Relaxed structures from a DFT study of Ge on In's site at the P core of the perfect 60° dislocation in InP (F-43m)

They can include metastable forms and reference structures, such as a clean host or a free molecule. Learned potentials proposed many of the starting structures, and made any amorphous part.

The defect in the dipole's cell (GeIn287P288, charge -1), relaxed in r2SCAN:
576
Lattice="19.6787 -20.5315 -0.9592 23.5939 20.5315 0.4259 0 0 16.707" pbc="T T T"
P 23.926 -3.853 -0.07
In 19.056 -2.98 -0.074
In 26.341 -2.999 -0.064
P 16.715 -3.893 0.035
P 21.714 -7.261 0.12
P 29.094 -7.197 0.132
In 24.122 -6.413 0.085
P 31.579 -3.572 0.089
P 21.506 -17.533 0.212
In 23.961 -16.658 0.199
P 24.136 -14.094 0.222
In 26.587 -13.268 0.225
P 26.646 -10.682 0.187
In 21.782 -9.821 0.198
In 29.083 -9.809 0.212
In 16.92 -6.429 0.207
In 31.523 -6.225 0.191
P 11.419 -0.606 0.247
In 16.803 -16.684 0.272
P 16.95 -14.129 0.34
In 19.345 -13.245 0.263
P 19.381 -10.689 0.262
In 14.631 -9.86 0.399
P 14.562 -7.33 0.406
In 34.203 -2.898 0.413
P 12.249 -10.717 0.534
In 12.055 -3.046 0.508
P 42.137 -0.464 0.588
In 37.466 0.435 0.619
In 9.817 -6.6 0.686
P 35.001 -0.415 0.696
P 7.417 -7.335 0.761
P 37.999 2.958 0.773
In 5.41 -2.924 0.934
In 33.445 4.06 0.943
In 35.858 7.295 0.891
P 9.753 -4.078 0.955
P 33.441 6.568 1.005
P 6.002 -0.436 1.137
In 8.515 0.334 1.131
In 1.307 0.47 1.107
P 31.089 3.18 1.073
In 31.021 10.674 1.108
P 9.205 2.836 1.205
In 28.66 7.35 1.177
P 28.624 9.878 1.209
In 11.791 3.581 1.279
P 11.774 6.23 1.254
P 26.312 6.424 1.302
In 14.189 7.196 1.318
P 14.213 9.812 1.255
P 21.495 9.81 1.342
In 16.647 10.667 1.324
In 23.89 10.693 1.308
P 16.734 13.252 1.328
P 23.969 13.251 1.349
In 26.36 14.152 1.299
P 16.861 2.945 1.439
In 26.448 3.877 1.354
P 19.12 6.382 1.379
In 21.522 7.247 1.367
In 19.179 14.093 1.367
P 19.42 16.655 1.438
P 26.604 16.699 1.421
In 21.873 17.545 1.44
P 14.92 -0.572 1.461
P 24.108 2.955 1.464
In 19.268 3.818 1.468
In 17.263 0.399 1.624
P 22.159 -0.469 1.714
P 29.316 -0.426 1.708
In 24.526 0.42 1.704
P 20.276 -3.856 2.037
In 22.661 -2.996 1.994
In 31.419 0.848 2.02
P 27.673 -3.808 2.059
In 15.526 -3.01 2.106
In 30.123 -2.907 2.117
P 25.376 -7.252 2.186
In 20.495 -6.405 2.204
In 27.802 -6.385 2.203
In 20.346 -16.662 2.307
P 20.521 -14.104 2.347
In 22.94 -13.236 2.311
P 22.992 -10.671 2.288
P 30.282 -10.735 2.313
In 25.418 -9.826 2.269
P 18.115 -7.283 2.297
P 32.737 -7.169 2.303
P 17.929 -17.573 2.353
In 15.806 -13.242 2.44
In 18.195 -9.829 2.356
P 15.811 -10.703 2.478
In 13.387 -6.504 2.511
In 35.208 -6.389 2.453
P 13.248 -3.983 2.518
P 35.405 -3.811 2.509
In 11.056 -9.934 2.64
In 37.918 -3.001 2.572
P 11.037 -7.421 2.712
P 38.562 -0.487 2.7
In 41.009 0.428 2.682
In 34.047 0.676 2.826
In 6.336 -6.431 2.873
In 36.946 3.918 2.876
P 6.56 -3.853 2.999
Ge 8.816 -3.224 2.954
P 34.554 3.162 3.01
P 37.011 6.447 2.967
In 32.258 7.365 3.109
P 9.444 -0.904 3.234
P 2.437 -0.422 3.195
In 4.894 0.477 3.232
P 5.463 2.995 3.248
In 29.914 4.042 3.172
P 32.222 9.881 3.181
In 7.979 3.778 3.269
P 8.107 6.362 3.277
P 29.867 6.553 3.251
In 10.573 7.176 3.326
In 13.012 10.74 3.328
In 27.463 10.744 3.31
In 13.531 0.23 3.415
P 13.136 2.808 3.391
P 27.642 3.009 3.447
P 15.452 6.348 3.421
In 25.119 7.288 3.394
P 17.867 9.801 3.417
P 25.086 9.843 3.388
In 20.285 10.663 3.43
P 27.523 13.293 3.374
In 22.789 14.114 3.443
In 15.556 3.761 3.498
In 22.9 3.839 3.541
P 22.743 6.396 3.458
In 17.874 7.223 3.458
P 20.375 13.23 3.452
P 23.03 16.671 3.521
In 25.443 17.595 3.497
P 20.521 2.962 3.574
P 18.539 -0.465 3.753
P 25.758 -0.477 3.826
In 20.915 0.42 3.768
In 28.078 0.494 3.76
P 23.925 -3.853 4.108
In 19.054 -2.979 4.108
In 26.341 -2.999 4.113
P 16.709 -3.887 4.221
P 21.714 -7.261 4.299
P 29.094 -7.197 4.309
In 24.123 -6.413 4.263
P 31.579 -3.572 4.266
P 11.35 -0.705 4.343
P 21.506 -17.534 4.391
In 23.962 -16.658 4.382
P 24.136 -14.094 4.4
In 26.588 -13.269 4.401
In 19.345 -13.245 4.443
P 19.381 -10.689 4.441
P 26.646 -10.683 4.364
In 21.782 -9.821 4.376
In 29.083 -9.81 4.388
In 16.919 -6.424 4.386
In 31.523 -6.226 4.368
In 16.803 -16.683 4.452
P 16.95 -14.128 4.519
In 14.63 -9.86 4.579
P 14.562 -7.329 4.593
In 12.072 -3.125 4.606
In 34.203 -2.897 4.591
P 12.247 -10.714 4.719
In 9.818 -6.646 4.79
P 42.136 -0.464 4.766
In 37.468 0.436 4.796
P 9.756 -4.12 4.856
P 35.004 -0.415 4.874
P 7.41 -7.343 4.952
P 37.999 2.959 4.952
In 5.407 -2.91 5.104
In 33.445 4.059 5.121
In 35.857 7.298 5.073
P 31.088 3.178 5.248
P 33.44 6.568 5.182
P 6.041 -0.431 5.317
In 8.58 0.34 5.329
In 1.307 0.469 5.289
P 9.216 2.853 5.344
In 31.015 10.667 5.285
P 11.776 6.24 5.428
In 28.658 7.346 5.352
P 14.214 9.815 5.43
P 28.619 9.873 5.386
In 11.8 3.598 5.453
In 26.447 3.875 5.53
P 26.31 6.422 5.478
In 14.193 7.2 5.493
In 21.521 7.247 5.543
P 21.495 9.81 5.516
In 16.649 10.669 5.499
In 23.89 10.694 5.482
P 16.735 13.253 5.503
P 23.97 13.252 5.52
In 19.179 14.093 5.544
In 26.361 14.154 5.474
P 26.603 16.703 5.549
P 14.897 -0.564 5.633
P 16.86 2.943 5.617
P 24.107 2.954 5.64
In 19.267 3.816 5.645
P 19.119 6.381 5.555
P 19.421 16.656 5.615
In 21.873 17.545 5.618
In 17.251 0.395 5.792
P 22.158 -0.47 5.889
P 29.315 -0.427 5.885
In 24.525 0.419 5.88
P 20.274 -3.856 6.216
P 27.672 -3.808 6.236
In 22.66 -2.997 6.172
In 31.419 0.846 6.196
In 15.477 -3.009 6.278
In 30.123 -2.908 6.293
In 25.419 -9.827 6.446
P 25.376 -7.252 6.363
In 20.493 -6.406 6.382
In 27.802 -6.385 6.38
P 17.93 -17.572 6.532
In 20.347 -16.663 6.487
P 20.522 -14.105 6.526
In 22.94 -13.236 6.49
P 22.992 -10.671 6.466
P 30.283 -10.733 6.489
In 18.193 -9.828 6.534
P 18.112 -7.281 6.476
P 32.738 -7.168 6.48
In 15.806 -13.24 6.619
In 35.21 -6.389 6.629
P 15.809 -10.701 6.658
In 13.368 -6.492 6.689
P 13.189 -3.972 6.696
P 35.407 -3.81 6.686
In 37.919 -3.001 6.749
In 11.043 -9.896 6.812
P 11.005 -7.378 6.878
P 38.562 -0.486 6.879
In 41.009 0.428 6.861
In 34.046 0.676 7.002
In 6.286 -6.451 7.061
In 8.768 -3.166 7.077
In 36.946 3.918 7.054
P 37.011 6.448 7.147
P 6.382 -3.917 7.175
P 34.553 3.162 7.187
In 29.914 4.041 7.349
In 32.258 7.369 7.286
P 2.452 -0.427 7.367
In 4.912 0.468 7.409
P 5.473 2.99 7.424
In 7.992 3.768 7.438
P 8.111 6.357 7.447
P 29.868 6.553 7.427
P 32.22 9.885 7.358
P 9.534 -0.744 7.454
In 10.574 7.179 7.503
In 13.013 10.741 7.504
In 27.445 10.72 7.489
In 13.577 0.263 7.623
P 13.146 2.835 7.566
P 27.642 3.009 7.623
P 15.458 6.362 7.598
P 22.736 6.389 7.634
In 17.88 7.23 7.634
In 25.112 7.277 7.571
P 17.87 9.806 7.593
P 25.069 9.828 7.565
In 20.289 10.665 7.606
P 20.378 13.231 7.627
P 27.486 13.259 7.552
In 22.793 14.115 7.616
In 15.563 3.778 7.675
In 22.897 3.833 7.717
P 23.047 16.67 7.688
In 25.47 17.588 7.658
P 20.517 2.959 7.751
P 18.531 -0.465 7.925
In 20.909 0.415 7.941
In 28.077 0.494 7.937
P 25.757 -0.477 8.002
P 23.924 -3.854 8.285
In 19.036 -2.98 8.278
In 26.339 -3 8.29
In 24.122 -6.415 8.441
P 16.688 -3.884 8.386
P 31.58 -3.572 8.443
P 26.649 -10.685 8.539
P 21.712 -7.261 8.477
P 29.095 -7.196 8.486
In 31.525 -6.225 8.544
P 21.514 -17.539 8.565
In 16.802 -16.682 8.629
In 23.97 -16.661 8.557
P 24.14 -14.097 8.575
In 26.591 -13.272 8.573
In 19.345 -13.244 8.62
P 19.379 -10.688 8.619
In 21.781 -9.821 8.553
In 29.084 -9.809 8.565
In 16.907 -6.421 8.56
P 11.428 -0.638 8.583
P 16.948 -14.127 8.698
In 14.622 -9.851 8.756
P 14.548 -7.32 8.769
In 12.061 -3.085 8.823
In 34.206 -2.898 8.768
P 12.236 -10.699 8.887
P 42.144 -0.467 8.939
In 9.825 -6.622 9.004
In 37.466 0.437 8.974
P 7.414 -7.34 9.126
P 9.8 -4.134 9.137
P 35.001 -0.414 9.051
P 37.998 2.961 9.131
In 35.853 7.311 9.245
In 5.368 -2.93 9.29
In 33.445 4.062 9.297
P 31.088 3.18 9.426
P 33.44 6.57 9.359
P 6.047 -0.45 9.495
In 8.576 0.382 9.516
In 1.317 0.462 9.461
P 9.218 2.888 9.539
In 28.658 7.344 9.529
In 31.014 10.675 9.464
In 11.802 3.607 9.63
P 11.779 6.249 9.605
P 14.216 9.82 9.608
P 28.619 9.87 9.563
In 26.446 3.873 9.707
P 19.12 6.384 9.732
P 26.309 6.419 9.655
In 14.195 7.207 9.671
In 21.522 7.246 9.72
P 21.491 9.809 9.694
In 16.651 10.671 9.676
In 23.885 10.69 9.66
P 23.959 13.247 9.699
P 16.737 13.255 9.68
In 19.182 14.094 9.719
In 26.349 14.15 9.654
P 26.563 16.698 9.748
P 14.924 -0.559 9.825
P 16.863 2.95 9.794
P 24.106 2.952 9.817
In 19.27 3.819 9.822
P 19.428 16.655 9.788
In 21.884 17.543 9.787
In 17.268 0.403 9.978
P 22.155 -0.471 10.064
P 29.316 -0.426 10.061
In 24.523 0.417 10.056
In 22.651 -2.998 10.346
P 20.263 -3.855 10.388
P 27.673 -3.808 10.412
In 31.419 0.848 10.373
P 25.378 -7.255 10.539
In 15.498 -3.008 10.469
In 30.124 -2.908 10.47
P 22.994 -10.673 10.641
In 25.421 -9.83 10.622
In 20.486 -6.404 10.557
In 27.802 -6.386 10.557
P 17.933 -17.576 10.705
In 20.351 -16.666 10.659
P 20.525 -14.108 10.7
In 22.943 -13.237 10.664
P 30.285 -10.729 10.667
In 18.188 -9.824 10.709
P 18.104 -7.277 10.65
P 32.74 -7.166 10.657
In 15.802 -13.235 10.795
P 15.802 -10.694 10.835
In 35.212 -6.387 10.806
In 13.362 -6.48 10.873
P 13.215 -3.961 10.889
P 35.412 -3.809 10.863
In 37.928 -3.003 10.925
In 11.048 -9.908 11.001
In 41.012 0.424 11.033
P 11.015 -7.399 11.076
P 38.566 -0.487 11.052
In 6.286 -6.448 11.23
In 34.046 0.679 11.181
In 36.943 3.927 11.23
In 8.786 -3.18 11.285
P 37.005 6.459 11.322
P 6.388 -3.915 11.354
P 34.553 3.164 11.364
P 2.451 -0.43 11.546
In 29.914 4.041 11.526
In 32.256 7.369 11.463
P 32.22 9.882 11.535
P 9.536 -0.742 11.631
In 4.916 0.462 11.577
P 5.477 2.988 11.601
In 7.991 3.79 11.625
P 8.11 6.372 11.63
P 29.867 6.552 11.605
P 13.146 2.839 11.741
In 10.576 7.184 11.681
In 25.113 7.277 11.748
P 25.069 9.827 11.742
In 13.014 10.744 11.681
In 27.444 10.72 11.664
P 27.486 13.258 11.728
In 13.563 0.264 11.787
P 27.642 3.008 11.8
P 15.458 6.363 11.775
P 22.737 6.389 11.811
In 17.879 7.231 11.812
P 17.868 9.806 11.77
In 20.286 10.664 11.784
P 20.373 13.23 11.806
In 22.787 14.112 11.797
P 20.519 2.96 11.928
In 15.563 3.778 11.852
In 22.898 3.833 11.894
P 23.03 16.668 11.874
In 25.445 17.588 11.851
P 18.54 -0.464 12.108
In 20.916 0.417 12.121
In 28.077 0.493 12.113
P 25.756 -0.477 12.178
P 23.923 -3.854 12.457
In 19.043 -2.98 12.462
In 26.339 -3 12.464
P 21.712 -7.261 12.649
In 24.121 -6.415 12.614
P 16.696 -3.883 12.58
P 31.58 -3.572 12.619
P 21.512 -17.539 12.742
In 23.968 -16.66 12.729
P 26.648 -10.685 12.72
In 21.781 -9.821 12.727
In 29.084 -9.809 12.744
P 29.095 -7.197 12.663
In 16.907 -6.42 12.741
In 31.524 -6.225 12.721
In 16.804 -16.684 12.801
P 24.139 -14.096 12.753
In 26.591 -13.273 12.76
In 19.346 -13.245 12.792
P 19.38 -10.689 12.789
P 11.426 -0.632 12.77
P 16.95 -14.128 12.869
In 14.62 -9.845 12.936
In 34.206 -2.897 12.943
P 14.546 -7.313 12.952
In 12.061 -3.081 13.004
P 12.237 -10.697 13.081
P 42.139 -0.466 13.117
In 37.469 0.436 13.147
In 9.827 -6.612 13.184
P 35.005 -0.414 13.226
P 7.417 -7.339 13.296
P 37.999 2.96 13.301
P 9.802 -4.126 13.373
In 35.853 7.313 13.429
In 5.369 -2.933 13.458
In 33.445 4.062 13.475
P 33.44 6.571 13.536
In 1.31 0.462 13.634
P 31.088 3.181 13.603
In 31.016 10.676 13.638
P 6.04 -0.45 13.673
In 8.563 0.388 13.674
P 9.215 2.89 13.721
In 28.658 7.346 13.707
P 28.621 9.871 13.739
In 11.801 3.605 13.806
P 11.779 6.247 13.783
P 26.31 6.421 13.832
In 14.194 7.206 13.847
P 14.216 9.82 13.785
In 23.885 10.69 13.837
In 26.349 14.149 13.828
In 26.447 3.874 13.884
P 19.119 6.383 13.909
In 21.521 7.246 13.897
P 21.491 9.808 13.871
In 16.65 10.671 13.854
P 23.959 13.247 13.877
P 16.737 13.255 13.858
In 19.182 14.094 13.899
P 26.564 16.697 13.93
P 14.922 -0.563 13.995
P 16.862 2.947 13.971
P 24.108 2.953 13.995
In 19.268 3.818 13.998
P 19.428 16.655 13.972
In 21.884 17.542 13.977
P 22.159 -0.47 14.244
P 29.315 -0.426 14.238
In 17.266 0.399 14.155
In 24.526 0.419 14.234
In 22.662 -2.997 14.522
In 31.419 0.847 14.548
P 20.278 -3.857 14.564
P 27.672 -3.808 14.588
In 30.123 -2.907 14.646
P 25.376 -7.252 14.715
In 20.493 -6.406 14.732
In 27.802 -6.384 14.733
In 15.485 -3.006 14.655
In 20.348 -16.663 14.833
In 22.941 -13.236 14.84
P 22.992 -10.671 14.817
P 30.283 -10.735 14.845
In 25.419 -9.826 14.799
P 18.113 -7.283 14.823
P 32.737 -7.169 14.834
P 17.93 -17.573 14.881
P 20.522 -14.105 14.875
In 18.194 -9.829 14.883
In 15.807 -13.241 14.968
P 15.81 -10.702 15.004
In 35.209 -6.389 14.984
P 35.406 -3.81 15.039
In 13.362 -6.47 15.056
P 13.192 -3.949 15.093
In 37.919 -3.001 15.101
In 11.045 -9.887 15.188
P 38.563 -0.486 15.23
In 41.01 0.427 15.211
P 11.006 -7.368 15.275
In 6.288 -6.45 15.396
In 34.046 0.676 15.354
In 36.946 3.917 15.404
P 6.389 -3.916 15.531
In 8.773 -3.155 15.498
P 34.554 3.161 15.54
P 37.012 6.446 15.494
In 32.259 7.372 15.64
P 2.439 -0.426 15.723
In 4.893 0.472 15.739
In 29.915 4.044 15.704
P 32.222 9.887 15.711
P 9.54 -0.728 15.794
P 5.47 2.99 15.778
In 7.99 3.768 15.815
P 8.11 6.356 15.814
P 29.869 6.556 15.783
In 27.446 10.721 15.839
P 13.144 2.835 15.918
In 10.574 7.176 15.86
In 25.113 7.278 15.924
P 17.869 9.806 15.948
P 25.071 9.829 15.918
In 13.012 10.74 15.86
P 27.488 13.26 15.903
In 13.566 0.262 15.956
P 27.643 3.011 15.978
In 15.562 3.777 16.027
P 15.457 6.361 15.952
P 22.737 6.39 15.988
In 17.878 7.23 15.989
In 20.288 10.665 15.962
P 20.377 13.231 15.985
In 22.792 14.114 15.976
In 25.47 17.585 16.043
P 20.519 2.96 16.105
In 22.898 3.834 16.071
P 23.047 16.67 16.06
P 18.54 -0.466 16.286
In 20.916 0.418 16.298
In 28.078 0.496 16.29
P 25.758 -0.476 16.356
